Calculated properties

formula & symmetry & theory & modulus of rigidity [GPa] & E [GPa] \\
\hline
GeTeSe & P21/c & r2SCAN+D4 & 6 & 15 \\
La2Bi4O9 & C2 & r2SCAN+rVV10 & 32 & 85 \\